Simulation summary

Within DFT (r2SCAN), a Ga atom (bonded to 4 O; 2.58 Å from the defect) at interstitial H (charge +1; as a hydroxyl; nearest metals Zn at 2.4 Å, Zn at 2.5 Å, In at 2.6 Å, Ga at 2.6 Å and Ga at 2.8 Å) in amorphous In-Ga-Zn oxide (In:Ga:Zn = 4:1:1) (remark: not checked against measurements; a learned potential made the glass; without the cell's charged background, about 0.2 eV higher per unit of positive charge; with the core hole its sign may differ) is found to have a Ga 1s binding energy shift in the initial-state approximation, relative to the Ga mean in the pristine film of 0.16 eV and an initial-state Ga 1s core-level shift (CLS) from the same atom's binding energy in the pristine structure of 0.11 eV.

Within DFT (r2SCAN), a Ga atom (bonded to 3 O and 1 H; to 4 O without the defect; 1.68 Å from the defect) at an O vacancy holding two H (charge 0; as two H on metals; the missing O was bonded to 3 Ga; nearest metals Ga at 1.9 Å, Ga at 2.0 Å, Ga at 2.1 Å, Ga at 3.7 Å and Ga at 3.9 Å) in amorphous InGaO_x (In/Ga = 1/5) (remark: not checked against measurements; a learned potential made the glass; with the core hole its sign may differ) is found to have a Ga 1s binding energy shift in the initial-state approximation, relative to the Ga mean in the pristine film of 0.73 eV and an initial-state Ga 1s core-level shift (CLS) from the same atom's binding energy in the pristine structure of 0.35 eV.

A Ga atom (bonded to 4 O; 2.56 Å from the defect) at interstitial H (charge -1; as a hydroxyl; nearest metals Zn at 2.5 Å, Ga at 2.5 Å, Ga at 2.6 Å, Ga at 2.6 Å and Ga at 2.8 Å) in amorphous GaZnO_x (Ga/Zn = 5/1) was studied in DFT (r2SCAN) (remark: not checked against measurements; a learned potential made the glass; metals trap two of the electrons; without the cell's charged background, about 0.2 eV higher per unit of positive charge; with the core hole its sign may differ), where its Ga 1s binding energy shift in the initial-state approximation, relative to the Ga mean in the pristine film equals -0.24 eV and its initial-state Ga 1s core-level shift (CLS) from the same atom's binding energy in the pristine structure equals 0.08 eV.

Within DFT (r2SCAN), a Ga atom (bonded to 4 O; 2.98 Å from the defect) at interstitial H (charge +1; as a hydroxyl; nearest metals Ga at 2.3 Å, Ga at 2.4 Å, In at 2.5 Å, Ga at 3.0 Å and In at 3.0 Å) in amorphous InGaO_x (In/Ga = 1/2) (remark: not checked against measurements; a learned potential made the glass; without the cell's charged background, about 0.2 eV higher per unit of positive charge; with the core hole its sign may differ) is found to have a Ga 1s binding energy shift in the initial-state approximation, relative to the Ga mean in the pristine film of 0.04 eV and an initial-state Ga 1s core-level shift (CLS) from the same atom's binding energy in the pristine structure of 0.03 eV.

A Ga atom (bonded to 5 O; 4.00 Å from the defect) at an O vacancy (charge 0; the missing O was bonded to 1 In and 2 Ga; nearest metals Ga at 1.8 Å, In at 1.8 Å, Ga at 2.6 Å, Ga at 3.3 Å and Ga at 3.3 Å) in amorphous In-Ga-Zn oxide (In:Ga:Zn = 1:4:1) was studied in DFT (r2SCAN) (remark: not checked against measurements; a learned potential made the glass; with the core hole its sign may differ), where its Ga 1s binding energy shift in the initial-state approximation, relative to the Ga mean in the pristine film equals -0.45 eV and its initial-state Ga 1s core-level shift (CLS) from the same atom's binding energy in the pristine structure equals 0.01 eV.

A Ga atom (bonded to 4 O; 3.22 Å from the defect) at an O vacancy holding two H (charge 0; as two H on metals; the missing O was bonded to 3 Ga; nearest metals Ga at 1.8 Å, Ga at 2.1 Å, Ga at 2.2 Å, Zn at 3.4 Å and Ga at 3.5 Å) in amorphous GaZnO_x (Ga/Zn = 2/1) was studied in DFT (r2SCAN) (remark: not checked against measurements; a learned potential made the glass; with the core hole its sign may differ), where its Ga 1s binding energy shift in the initial-state approximation, relative to the Ga mean in the pristine film equals -0.06 eV and its initial-state Ga 1s core-level shift (CLS) from the same atom's binding energy in the pristine structure equals -0.02 eV.

Within DFT (r2SCAN), a Ga atom (bonded to 4 O; 3.64 Å from the defect) at an O vacancy holding two H (charge 0; as two H on metals; the missing O was bonded to 3 Ga; nearest metals Ga at 1.6 Å, Ga at 2.1 Å, Ga at 2.4 Å, In at 3.3 Å and Ga at 3.4 Å) in amorphous InGaO_x (In/Ga = 1/1) (remark: not checked against measurements; a learned potential made the glass; includes a lasting rearrangement of the glass; with the core hole its sign may differ) is found to have a Ga 1s binding energy shift in the initial-state approximation, relative to the Ga mean in the pristine film of 0.38 eV and an initial-state Ga 1s core-level shift (CLS) from the same atom's binding energy in the pristine structure of 0.24 eV.

A Ga atom (bonded to 4 O; 3.52 Å from the defect) at an O vacancy with one H 4.0 Å away (charge -1; as H on metal; the missing O was bonded to 1 Ga and 2 Zn; the metals nearest to the vacant site are Zn at 1.4 Å, Zn at 1.7 Å, Ga at 2.1 Å, Ga at 3.1 Å and Zn at 3.2 Å) in amorphous Ga-Zn oxide (Ga:Zn = 1:2) was studied in DFT (r2SCAN) (remark: not checked against measurements; a learned potential made the glass; metals trap two of the electrons, and in HSE06 such forms are almost never as stable as charge +1; without the cell's charged background, about 0.2 eV higher per unit of positive charge; with the core hole its sign may differ), where its Ga 1s binding energy shift in the initial-state approximation, relative to the Ga mean in the pristine film equals 0.20 eV and its initial-state Ga 1s core-level shift (CLS) from the same atom's binding energy in the pristine structure equals 0.03 eV.

Within DFT (r2SCAN), a Ga atom (bonded to 5 O; 3.74 Å from the defect) at an O vacancy (charge +2; the missing O was bonded to 4 Ga; nearest metals Ga at 2.1 Å, Ga at 2.2 Å, Ga at 2.3 Å, Ga at 2.5 Å and Ga at 3.4 Å) in amorphous Ga2O3 (remark: not checked against measurements; a learned potential made the glass; without the cell's charged background, about 0.2 eV higher per unit of positive charge; with the core hole its sign may differ) is found to have a Ga 1s binding energy shift in the initial-state approximation, relative to the Ga mean in the pristine film of 0.20 eV and an initial-state Ga 1s core-level shift (CLS) from the same atom's binding energy in the pristine structure of 0.21 eV.

Within DFT (r2SCAN), a Ga atom (bonded to 5 O; 3.79 Å from the defect) at two interstitial H from a split H2 (charge 0; as one H on metal and a hydroxyl; the metals nearest to either H are Zn at 1.6 Å, Ga at 2.4 Å, Zn at 2.5 Å, Ga at 2.6 Å and Zn at 2.7 Å) in amorphous InGaZnO4 of low density (5.53 g/cm³) (remark: not checked against measurements; a learned potential made the glass; with the core hole its sign may differ) is found to have a Ga 1s binding energy shift in the initial-state approximation, relative to the Ga mean in the pristine film of -0.21 eV and an initial-state Ga 1s core-level shift (CLS) from the same atom's binding energy in the pristine structure of -0.04 eV.

A Ga atom (bonded to 4 O; 3.99 Å from the defect) at an O vacancy holding one H (charge +1; as H on metal; the missing O was bonded to 1 Ga and 3 Zn; nearest metals Zn at 1.8 Å, Zn at 1.8 Å, Zn at 2.2 Å, Ga at 2.7 Å and Zn at 3.3 Å) in amorphous In-Ga-Zn oxide (In:Ga:Zn = 1:1:2) was studied in DFT (r2SCAN) (remark: not checked against measurements; a learned potential made the glass; without the cell's charged background, about 0.2 eV higher per unit of positive charge; with the core hole its sign may differ), where its Ga 1s binding energy shift in the initial-state approximation, relative to the Ga mean in the pristine film equals -0.06 eV and its initial-state Ga 1s core-level shift (CLS) from the same atom's binding energy in the pristine structure equals 0.12 eV.

A Ga atom (bonded to 5 O; 3.83 Å from the defect) at an O vacancy (charge +2; the missing O was bonded to 2 In, 1 Ga and 1 Zn; nearest metals Ga at 2.1 Å, In at 2.3 Å, Zn at 2.6 Å, In at 3.1 Å and Zn at 3.3 Å) in non-crystalline In–Ga–Zn oxide with [In]:[Ga]:[Zn] = 1:2:1 was studied in DFT (r2SCAN) (remark: not checked against measurements; a learned potential made the glass; without the cell's charged background, about 0.2 eV higher per unit of positive charge; with the core hole its sign may differ), where its Ga 1s binding energy shift in the initial-state approximation, relative to the Ga mean in the pristine film equals -0.24 eV and its initial-state Ga 1s core-level shift (CLS) from the same atom's binding energy in the pristine structure equals -0.18 eV.

Within DFT (r2SCAN), a Ga atom (bonded to 5 O; 3.56 Å from the defect) at an O vacancy holding one H (charge +1; as H on metal; the missing O was bonded to 2 In and 1 Ga; nearest metals In at 1.9 Å, Ga at 2.0 Å, In at 2.5 Å, In at 3.4 Å and In at 3.4 Å) in amorphous In-Ga oxide (In:Ga = 2:1) (remark: not checked against measurements; a learned potential made the glass; without the cell's charged background, about 0.2 eV higher per unit of positive charge; with the core hole its sign may differ) is found to have a Ga 1s binding energy shift in the initial-state approximation, relative to the Ga mean in the pristine film of 0.11 eV and an initial-state Ga 1s core-level shift (CLS) from the same atom's binding energy in the pristine structure of 0.07 eV.

Within DFT (r2SCAN), a Ga atom (bonded to 4 O; 3.90 Å from the defect) at interstitial H (charge -1; as H on metal; nearest metals Zn at 1.6 Å, Ga at 1.8 Å, Zn at 2.4 Å, Ga at 3.0 Å and Zn at 3.1 Å) in amorphous GaZnO_x (Ga/Zn = 1/1) (remark: not checked against measurements; a learned potential made the glass; usually not the lowest form at this charge; without the cell's charged background, about 0.2 eV higher per unit of positive charge; with the core hole its sign may differ) is found to have a Ga 1s binding energy shift in the initial-state approximation, relative to the Ga mean in the pristine film of 0.01 eV and an initial-state Ga 1s core-level shift (CLS) from the same atom's binding energy in the pristine structure of -0.10 eV.

Within DFT (r2SCAN), a Ga atom (bonded to 4 O; 3.47 Å from the defect) at an O vacancy (charge 0; the missing O was bonded to 2 Ga and 2 Zn; nearest metals Ga at 1.5 Å, Zn at 1.6 Å, Zn at 2.3 Å, Ga at 2.7 Å and Ga at 3.5 Å) in non-crystalline In–Ga–Zn oxide with [In]:[Ga]:[Zn] = 1:3:6 (remark: not checked against measurements; a learned potential made the glass; with the core hole its sign may differ) is found to have a Ga 1s binding energy shift in the initial-state approximation, relative to the Ga mean in the pristine film of 0.06 eV and an initial-state Ga 1s core-level shift (CLS) from the same atom's binding energy in the pristine structure of -0.10 eV.

A Ga atom (bonded to 5 O; 3.89 Å from the defect) at an O vacancy holding one H (charge -1; as H on metal; the missing O was bonded to 1 In, 1 Ga and 1 Zn; nearest metals In at 1.9 Å, Ga at 2.0 Å, Zn at 2.4 Å, In at 2.5 Å and Ga at 3.0 Å) in non-crystalline In–Ga–Zn oxide with [In]:[Ga]:[Zn] = 3:2:1 was studied in DFT (r2SCAN) (remark: not checked against measurements; a learned potential made the glass; it may ionize in a larger cell; metals trap two of the electrons, and in HSE06 such forms are almost never as stable as charge +1; includes a lasting rearrangement of the glass; without the cell's charged background, about 0.2 eV higher per unit of positive charge; with the core hole its sign may differ), where its Ga 1s binding energy shift in the initial-state approximation, relative to the Ga mean in the pristine film equals 0.41 eV and its initial-state Ga 1s core-level shift (CLS) from the same atom's binding energy in the pristine structure equals 0.24 eV.

Within DFT (r2SCAN), a Ga atom (bonded to 4 O; 3.30 Å from the defect) at an O vacancy (charge +2; the missing O was bonded to 3 Ga; nearest metals Ga at 1.9 Å, Ga at 2.1 Å, Ga at 2.4 Å, Ga at 3.3 Å and Ga at 3.3 Å) in non-crystalline In–Ga–Zn oxide with [In]:[Ga]:[Zn] = 1:3:2 (remark: not checked against measurements; a learned potential made the glass; includes a lasting rearrangement of the glass; without the cell's charged background, about 0.2 eV higher per unit of positive charge; with the core hole its sign may differ) is found to have a Ga 1s binding energy shift in the initial-state approximation, relative to the Ga mean in the pristine film of 0.40 eV and an initial-state Ga 1s core-level shift (CLS) from the same atom's binding energy in the pristine structure of 0.14 eV.